First-principles data

* first transition state in the aqueous cleavage of the Ge-H bond of GeH2(SiH3)-H (a cluster model of SiGe) by NH2O⁻, 3 further explicit waters, etchant at 1 mol/L, associative path; at this point: Ge-O forms: ωB97M-V/SMD//B3LYP-D4 Ge-H Wiberg bond order (bond to the leaving group) 0.85, net atomic charge of the germanium centre from intrinsic atomic orbitals 0.27 e, q_IAO(leaving H) -0.19 e, Wiberg bond index (WBI) for the incipient Ge–O bond 0.14
* intermediate in the aqueous oxidation of the Ge-H bond of Ge(GeH3)F2-H (a cluster model of germanium) by peracetic acid, 3 further explicit waters, etchant at 1 mol/L, multistep oxidation; at this point: adduct: ωB97M-V/SMD//B3LYP-D4 Ge-H Wiberg bond order (bond to the leaving group) 0.89, net atomic charge of the germanium centre from intrinsic atomic orbitals 1.11 e, q_IAO(leaving H) -0.11 e, Wiberg bond order of the new Ge–O bond 0.37